Relaxed structures from a DFT study of the C vacancy at the 30° Shockley partial in C (Fd-3m)

They can include metastable forms and reference structures, such as a clean host or a free molecule. Learned potentials proposed many of the starting structures, and made any amorphous part.

The defect in the dipole's cell (C575, charge +1, net moment 1 μB), relaxed in r2SCAN:
575
Lattice="13.4648 -12.3769 0.6472 12.7765 12.3769 -0.4994 0 0 10.0687" pbc="T T T"
C 7.856 5.921 -0.177
C 10.813 3.853 -0.056
C 16.623 4.379 -0.073
C 12.256 5.91 -0.054
C 16.611 5.911 -0.085
C 9.326 6.434 -0.111
C 18.056 6.427 -0.128
C 9.338 7.988 -0.095
C 9.402 1.783 -0.023
C 13.778 1.8 0.016
C 10.849 2.31 -0.016
C 15.215 2.319 -0.006
C 15.183 3.858 -0.041
C 12.267 4.368 -0.044
C 13.71 6.421 -0.05
C 13.718 7.961 -0.036
C 10.813 8.49 -0.045
C 15.169 8.47 -0.045
C 10.851 10.033 0.003
C 15.191 10.009 -0.009
C 12.325 10.546 0.03
C 8.116 -0.292 0.134
C 12.401 -0.262 0.089
C 9.508 0.237 0.077
C 13.836 0.256 0.072
C 8.142 -1.854 0.206
C 16.854 -1.782 0.178
C 18.383 -4.355 0.309
C 6.736 -3.943 0.311
C 6.734 -2.456 0.302
C 5.28 -4.431 0.374
C 19.858 -3.822 0.38
C 19.858 -2.243 0.355
C 3.85 -1.861 0.467
C 21.385 -1.741 0.581
C 3.883 -0.282 0.559
C 2.501 0.25 0.621
C 2.627 1.815 0.74
C 25.87 -0.264 0.762
C 21.612 -0.229 0.761
C 24.443 0.267 0.792
C 4.128 2.317 0.803
C 4.161 3.864 0.864
C 21.665 2.362 0.971
C 21.68 3.916 1.001
C 5.643 4.36 0.978
C 7.12 6.449 1.045
C 20.248 1.95 1.058
C 8.607 3.844 1.139
C 18.794 4.396 1.111
C 18.785 5.925 1.108
C 6.025 -0.437 1.201
C 7.182 1.745 1.155
C 8.638 2.295 1.188
C 17.386 2.332 1.208
C 13.004 3.854 1.226
C 17.356 3.871 1.174
C 10.069 4.367 1.179
C 14.451 4.369 1.216
C 10.061 5.916 1.167
C 14.438 5.907 1.205
C 11.525 6.426 1.198
C 15.886 6.42 1.185
C 11.535 7.971 1.215
C 15.889 7.953 1.193
C 12.999 8.48 1.232
C 14.583 -0.257 1.341
C 11.66 0.252 1.336
C 16.022 0.266 1.319
C 11.594 1.795 1.269
C 15.955 1.809 1.255
C 13.038 2.313 1.261
C 13.032 10.023 1.274
C 14.49 10.536 1.276
C 11.744 -10.542 1.379
C 13.203 -10.028 1.383
C 13.238 -8.484 1.427
C 14.702 -7.974 1.445
C 13.237 -3.859 1.442
C 13.202 -2.318 1.41
C 10.289 -1.816 1.419
C 14.648 -1.799 1.404
C 10.228 -0.272 1.362
C 18.871 -0.219 1.352
C 7.346 0.202 1.351
C 10.351 -7.964 1.465
C 10.353 -6.428 1.478
C 14.714 -6.428 1.465
C 11.802 -5.914 1.459
C 16.18 -5.916 1.497
C 11.789 -4.375 1.451
C 16.171 -4.364 1.488
C 8.887 -3.884 1.495
C 17.644 -3.84 1.529
C 8.861 -2.345 1.464
C 17.598 -2.284 1.481
C 6.008 -1.91 1.549
C 19.119 -1.711 1.526
C 19.118 -6.449 1.62
C 7.457 -5.94 1.559
C 7.451 -4.418 1.555
C 20.594 -4.358 1.687
C 4.557 -3.919 1.656
C 4.572 -2.394 1.67
C 22.071 -3.86 1.792
C 4.735 0.213 1.792
C 22.104 -2.306 1.855
C 23.6 -1.814 1.917
C 1.779 -0.272 1.86
C 0.358 0.259 1.895
C 23.691 -0.255 2.024
C 22.242 0.299 2.059
C 4.863 1.765 2.058
C 22.364 1.851 2.188
C 6.385 2.248 2.303
C 19.527 2.361 2.348
C 6.384 3.825 2.286
C 19.518 3.905 2.345
C 20.961 4.411 2.287
C 7.855 5.922 2.34
C 7.857 4.356 2.357
C 16.626 4.377 2.442
C 16.613 5.91 2.43
C 9.325 6.435 2.405
C 18.059 6.426 2.387
C 9.336 7.992 2.423
C 9.394 1.782 2.497
C 13.781 1.8 2.531
C 18.108 1.835 2.467
C 10.846 2.308 2.502
C 15.218 2.318 2.509
C 10.811 3.852 2.461
C 15.185 3.858 2.475
C 12.267 4.367 2.473
C 12.255 5.91 2.462
C 13.711 6.422 2.467
C 13.72 7.963 2.48
C 10.811 8.491 2.472
C 15.174 8.472 2.471
C 10.847 10.035 2.522
C 15.204 10.014 2.505
C 12.319 10.547 2.547
C 13.909 -10.551 2.627
C 12.407 -0.261 2.604
C 16.738 -0.245 2.602
C 9.469 0.24 2.608
C 13.841 0.257 2.586
C 18.173 0.291 2.559
C 11.035 -10.02 2.664
C 15.383 -10.036 2.653
C 11.065 -8.479 2.705
C 15.422 -8.492 2.704
C 12.519 -7.968 2.696
C 12.527 -6.427 2.713
C 13.983 -5.914 2.718
C 9.617 -4.389 2.741
C 13.972 -4.372 2.711
C 11.057 -3.866 2.71
C 15.428 -3.856 2.724
C 11.026 -2.326 2.679
C 15.39 -2.314 2.687
C 8.119 -1.836 2.727
C 12.463 -1.805 2.657
C 16.845 -1.783 2.697
C 8.024 -0.301 2.661
C 16.899 -7.988 2.755
C 8.183 -6.442 2.792
C 16.911 -6.435 2.775
C 9.628 -5.922 2.75
C 18.383 -5.923 2.841
C 18.382 -4.358 2.828
C 6.717 -3.901 2.832
C 6.701 -2.355 2.823
C 5.278 -4.423 2.89
C 19.855 -3.828 2.897
C 19.861 -2.256 2.885
C 3.884 -1.86 2.98
C 21.378 -1.774 3.104
C 3.987 -0.302 3.062
C 2.547 0.245 3.12
C 25.853 -0.263 3.277
C 21.505 -0.227 3.301
C 24.423 0.271 3.315
C 2.638 1.81 3.251
C 4.133 2.309 3.315
C 4.163 3.861 3.377
C 21.668 2.386 3.496
C 21.682 3.908 3.52
C 5.644 4.358 3.493
C 20.227 0.421 3.57
C 20.246 1.881 3.592
C 18.791 4.395 3.633
C 18.786 5.923 3.624
C 7.12 6.448 3.562
C 7.16 1.738 3.682
C 8.631 2.29 3.707
C 17.379 2.336 3.731
C 8.603 3.841 3.657
C 13.004 3.854 3.742
C 17.354 3.872 3.694
C 10.068 4.365 3.695
C 14.45 4.369 3.732
C 10.06 5.915 3.683
C 14.438 5.906 3.721
C 11.525 6.425 3.714
C 15.884 6.419 3.701
C 11.536 7.97 3.73
C 15.887 7.95 3.711
C 13 8.48 3.747
C 11.663 0.252 3.845
C 16.008 0.267 3.843
C 11.596 1.795 3.783
C 15.951 1.809 3.776
C 13.038 2.313 3.777
C 13.034 10.023 3.786
C 14.493 10.537 3.788
C 11.735 -10.543 3.899
C 13.199 -10.028 3.9
C 13.235 -8.485 3.945
C 13.201 -2.318 3.928
C 10.29 -1.816 3.93
C 14.644 -1.8 3.923
C 10.235 -0.271 3.869
C 14.577 -0.257 3.862
C 18.941 -0.22 3.858
C 7.27 0.201 3.936
C 10.349 -7.961 3.984
C 14.7 -7.974 3.962
C 10.354 -6.428 3.996
C 14.712 -6.43 3.982
C 11.801 -5.914 3.977
C 16.177 -5.918 4.015
C 11.789 -4.376 3.969
C 16.169 -4.37 4.006
C 8.887 -3.884 4.006
C 13.235 -3.859 3.96
C 17.633 -3.847 4.047
C 8.863 -2.346 3.975
C 17.605 -2.299 4.004
C 19.07 -1.753 4.041
C 19.118 -6.451 4.137
C 7.457 -5.941 4.067
C 7.451 -4.42 4.061
C 20.593 -4.36 4.206
C 4.553 -3.922 4.177
C 4.562 -2.402 4.206
C 5.983 -1.907 4.159
C 22.073 -3.862 4.316
C 22.101 -2.309 4.375
C 23.597 -1.814 4.437
C 1.789 -0.273 4.363
C 4.657 0.219 4.375
C 0.366 0.259 4.398
C 5.969 -0.434 4.523
C 23.688 -0.251 4.561
C 22.26 0.3 4.626
C 4.842 1.774 4.586
C 22.358 1.853 4.714
C 6.377 2.259 4.824
C 6.381 3.828 4.804
C 20.959 4.415 4.808
C 19.522 2.373 4.896
C 19.516 3.901 4.875
C 7.857 4.356 4.874
C 7.856 5.92 4.857
C 16.611 5.911 4.947
C 9.327 6.432 4.922
C 18.056 6.427 4.903
C 9.34 7.985 4.939
C 9.402 1.783 5.011
C 13.777 1.8 5.049
C 18.11 1.831 4.989
C 10.849 2.31 5.018
C 15.213 2.32 5.027
C 10.813 3.853 4.977
C 15.182 3.859 4.992
C 12.267 4.368 4.99
C 16.622 4.38 4.96
C 12.256 5.91 4.979
C 13.71 6.421 4.984
C 13.718 7.961 4.997
C 10.815 8.488 4.988
C 15.169 8.469 4.988
C 10.854 10.031 5.035
C 15.191 10.009 5.023
C 13.913 -10.551 5.139
C 12.4 -0.262 5.122
C 16.753 -0.246 5.117
C 9.509 0.238 5.111
C 13.833 0.257 5.105
C 18.177 0.289 5.082
C 12.328 10.546 5.061
C 11.034 -10.018 5.186
C 15.386 -10.037 5.166
C 11.064 -8.478 5.223
C 15.424 -8.493 5.219
C 12.518 -7.968 5.214
C 12.527 -6.427 5.23
C 13.982 -5.915 5.235
C 13.971 -4.373 5.228
C 11.056 -3.865 5.227
C 15.426 -3.857 5.242
C 11.024 -2.325 5.196
C 15.391 -2.315 5.205
C 8.142 -1.854 5.24
C 12.46 -1.805 5.175
C 16.839 -1.789 5.214
C 8.116 -0.292 5.168
C 16.899 -7.99 5.27
C 8.181 -6.437 5.31
C 16.911 -6.437 5.291
C 9.627 -5.919 5.268
C 9.615 -4.386 5.258
C 18.38 -4.362 5.346
C 6.736 -3.944 5.344
C 6.734 -2.456 5.336
C 18.382 -5.925 5.359
C 5.281 -4.432 5.405
C 19.853 -3.831 5.416
C 19.851 -2.258 5.403
C 3.85 -1.861 5.499
C 21.374 -1.769 5.633
C 3.883 -0.282 5.591
C 2.501 0.25 5.653
C 25.877 -0.264 5.789
C 24.46 0.268 5.824
C 2.627 1.815 5.773
C 4.128 2.317 5.837
C 21.506 -0.217 5.895
C 4.16 3.863 5.897
C 21.667 2.389 6.024
C 21.683 3.912 6.04
C 5.643 4.359 6.012
C 18.785 4.417 6.148
C 18.781 5.932 6.142
C 7.121 6.446 6.079
C 6.024 -0.437 6.234
C 7.182 1.745 6.189
C 20.229 1.909 6.153
C 8.638 2.295 6.222
C 17.372 2.342 6.247
C 8.607 3.844 6.173
C 17.35 3.878 6.21
C 10.07 4.366 6.213
C 10.062 5.915 6.201
C 14.438 5.907 6.239
C 11.526 6.425 6.232
C 15.885 6.421 6.219
C 11.538 7.969 6.248
C 15.889 7.953 6.227
C 11.595 1.795 6.303
C 15.947 1.811 6.291
C 13.038 2.313 6.295
C 13.003 3.854 6.26
C 14.45 4.37 6.25
C 13.001 8.479 6.265
C 13.035 10.022 6.306
C 14.492 10.536 6.309
C 11.75 -10.541 6.412
C 13.206 -10.027 6.416
C 13.201 -2.318 6.445
C 14.643 -1.8 6.44
C 10.228 -0.272 6.396
C 14.576 -0.257 6.377
C 18.887 -0.21 6.37
C 7.346 0.202 6.385
C 11.66 0.252 6.371
C 16.003 0.266 6.355
C 13.239 -8.484 6.461
C 10.351 -7.958 6.502
C 14.702 -7.974 6.479
C 10.354 -6.426 6.513
C 14.713 -6.43 6.499
C 11.801 -5.912 6.494
C 16.177 -5.919 6.532
C 11.789 -4.375 6.486
C 16.168 -4.371 6.523
C 8.887 -3.882 6.529
C 13.235 -3.859 6.477
C 8.861 -2.345 6.498
C 17.599 -2.302 6.521
C 10.289 -1.815 6.453
C 20.213 0.433 6.493
C 7.456 -5.936 6.593
C 7.451 -4.417 6.589
C 17.631 -3.849 6.564
C 6.008 -1.91 6.583
C 19.055 -1.752 6.555
C 19.118 -6.451 6.655
C 20.596 -4.365 6.721
C 4.557 -3.919 6.689
C 4.571 -2.394 6.704
C 22.079 -3.869 6.829
C 4.735 0.213 6.826
C 22.113 -2.323 6.884
C 23.615 -1.82 6.947
C 1.783 -0.272 6.893
C 0.367 0.259 6.927
C 23.743 -0.256 7.061
C 22.362 0.277 7.122
C 4.863 1.765 7.092
C 22.393 1.855 7.222
C 6.385 2.247 7.338
C 6.384 3.824 7.321
C 20.96 4.425 7.323
C 19.507 2.451 7.399
C 19.504 3.938 7.388
C 7.858 4.356 7.391
C 7.856 5.92 7.375
C 9.327 6.432 7.441
C 18.056 6.432 7.423
C 9.394 1.782 7.532
C 18.099 1.848 7.503
C 10.846 2.308 7.537
C 15.215 2.32 7.546
C 10.811 3.852 7.495
C 15.183 3.86 7.51
C 12.267 4.367 7.508
C 16.622 4.381 7.478
C 12.256 5.91 7.497
C 16.611 5.913 7.466
C 13.711 6.422 7.501
C 9.34 7.986 7.457
C 13.72 7.963 7.514
C 10.816 8.488 7.507
C 15.174 8.472 7.506
C 15.204 10.014 7.54
C 12.407 -0.261 7.641
C 16.734 -0.243 7.639
C 9.469 0.24 7.642
C 13.84 0.257 7.623
C 18.127 0.288 7.587
C 13.78 1.8 7.568
C 10.855 10.03 7.553
C 12.327 10.545 7.581
C 13.914 -10.55 7.66
C 11.051 -10.013 7.699
C 15.386 -10.036 7.687
C 11.072 -8.474 7.738
C 15.424 -8.492 7.739
C 12.522 -7.965 7.73
C 12.529 -6.425 7.747
C 13.972 -4.372 7.746
C 11.058 -3.864 7.745
C 11.027 -2.325 7.713
C 15.391 -2.315 7.723
C 12.463 -1.804 7.692
C 16.838 -1.788 7.732
C 8.024 -0.301 7.696
C 16.899 -7.988 7.789
C 8.185 -6.436 7.827
C 16.911 -6.436 7.809
C 9.629 -5.917 7.785
C 13.983 -5.914 7.753
C 9.618 -4.386 7.776
C 15.426 -3.857 7.759
C 8.119 -1.835 7.762
C 18.383 -5.924 7.876
C 5.277 -4.42 7.926
C 18.382 -4.361 7.861
C 6.717 -3.899 7.866
C 19.859 -3.832 7.929
C 6.701 -2.354 7.857
C 19.863 -2.264 7.91
C 3.885 -1.86 8.015
C 21.402 -1.78 8.131
C 3.988 -0.302 8.097
C 2.548 0.245 8.155
C 20.281 0.428 8.209
C 25.874 -0.264 8.316
C 21.597 -0.227 8.331
C 24.459 0.269 8.344
C 2.639 1.81 8.286
C 4.134 2.309 8.35
C 4.164 3.861 8.412
C 21.684 2.395 8.516
C 21.69 3.916 8.549
C 5.645 4.358 8.528
C 20.265 1.9 8.567
C 7.121 6.448 8.597
C 7.16 1.738 8.716
C 8.631 2.29 8.741
C 8.603 3.841 8.692
C 17.352 3.877 8.731
C 10.068 4.365 8.731
C 18.787 4.412 8.669
C 10.061 5.914 8.718
C 18.783 5.933 8.665
C 11.525 6.425 8.75
C 15.884 6.42 8.737
C 15.887 7.951 8.747
C 18.987 -0.207 8.817
C 11.596 1.796 8.819
C 15.951 1.81 8.812
C 13.038 2.313 8.812
C 17.379 2.338 8.766
C 13.004 3.854 8.777
C 14.45 4.37 8.768
C 14.437 5.907 8.757
C 11.537 7.969 8.766
C 13.001 8.479 8.783
C 13.035 10.022 8.822
C 14.494 10.536 8.825
C 11.751 -10.541 8.93
C 13.207 -10.026 8.935
C 10.235 -0.27 8.904
C 14.581 -0.257 8.903
C 11.663 0.252 8.88
C 16.014 0.268 8.879
C 13.24 -8.483 8.979
C 10.355 -7.955 9.017
C 14.703 -7.972 8.997
C 10.356 -6.425 9.029
C 14.714 -6.428 9.017
C 11.803 -5.911 9.011
C 16.179 -5.916 9.049
C 11.79 -4.374 9.003
C 16.171 -4.367 9.04
C 8.888 -3.883 9.041
C 13.236 -3.858 8.995
C 8.863 -2.345 9.01
C 13.202 -2.317 8.964
C 17.612 -2.293 9.033
C 10.29 -1.815 8.965
C 14.646 -1.799 8.958
C 7.27 0.201 8.97
C 7.457 -5.937 9.102
C 7.451 -4.417 9.096
C 17.638 -3.843 9.08
C 19.087 -1.741 9.059
C 19.119 -6.45 9.171
C 20.595 -4.36 9.239
C 4.553 -3.921 9.213
C 4.561 -2.401 9.241
C 5.983 -1.907 9.194
C 22.075 -3.864 9.35
C 22.11 -2.313 9.397
C 1.792 -0.273 9.402
C 4.657 0.219 9.41
C 0.37 0.258 9.437
C 23.609 -1.814 9.465
C 5.969 -0.434 9.558
C 23.723 -0.255 9.582
C 22.277 0.295 9.628
C 4.842 1.775 9.621
C 22.372 1.858 9.734
C 6.381 3.828 9.839
C 20.963 4.413 9.837
C 6.378 2.259 9.858
C 19.547 2.336 9.9
C 19.523 3.906 9.897
C 7.857 4.357 9.909
C 18.125 1.83 10.014
C 18.268 0.302 10.106
C 13.915 -10.551 10.176
C 11.041 -10.017 10.216
C 15.388 -10.037 10.202
C 12.521 -7.966 10.248
C 11.024 -2.324 10.231
C 15.395 -2.311 10.238
C 12.46 -1.805 10.209
C 16.779 -0.246 10.15
C 11.069 -8.476 10.255
C 15.425 -8.492 10.254
C 16.9 -7.989 10.305
C 8.183 -6.435 10.343
C 12.529 -6.426 10.265
C 16.913 -6.434 10.326
C 9.628 -5.919 10.302
C 13.985 -5.913 10.27
C 9.616 -4.385 10.293
C 13.973 -4.371 10.263
C 11.056 -3.864 10.262
C 15.431 -3.854 10.276
C 18.384 -5.922 10.394
